DFT results

Formula & Space group & Case & Functional & min. optical phonon freq. at Γ (imag. as negative) [cm⁻¹] \\
\hline
Cd$_5$Hg$_2$Se$_7$ & R3m & - & SevenNet-l3i5 (machine-learned potential) & 16.11 \\
Fe$_3$CoPdCu & P3m1 & - & PET-OMat-S (machine-learned potential) & 112.7 \\
Ir7Sn & Fm-3m & - & GFN1-xTB (tight binding) & 83.64 \\
WZn$_7$ & Fm-3m & - & PET-OMAD-S (machine-learned potential) & 30.79 \\
TiFe$_2$Al & P4/mmm & - & r2SCAN meta-GGA & 202.4 \\
ZrSiS & P4/nmm & -3% biaxial strain in the (110) plane, other dimensions held & r2SCAN meta-GGA & 139.7 \\
ZrHf$_2$S & Cmcm & - & PET-OMat-S (machine-learned potential) & 62.92 \\
Zr$_3$Si$_3$N$_8$ & R3 & - & PET-OMat-S (machine-learned potential) & 107.4 \\